Simulation summary

Formula  Functional  Remark  Result
HfO2/Ta interface  r2SCAN meta-GGA  a learned potential made the glass  work function of the separated electrode 4.005 eV; W_sep (unrelaxed) 3.401 J/m2
Fm-3m HoTe(100) on I-43d Y2C3(100)  r2SCAN+rVV10  -  work of separation W_sep 0.99 J/m2; minimum distance across the interface d_min 2.38 Å; work function of HoTe minus that of Y2C3 0.66 eV